Computed values

## the gas-phase reaction Zr(MeCp)(OiPr)3 → Zr(MeCp)H(OiPr)2 + Me2CO
PBE0-D3(BJ) results
remark: not checked against measurements
reaction enthalpy at 298 K: 206.5 kJ/mol
reaction entropy at 298 K and 1 bar: 179 J/(mol K)

## the gas-phase reaction ZnMe(NHEt) → ZnHMe + HN=CHMe
r2SCAN-D4//PBE0-D3(BJ) results
remark: not checked against measurements
reaction enthalpy at 298 K: 106.1 kJ/mol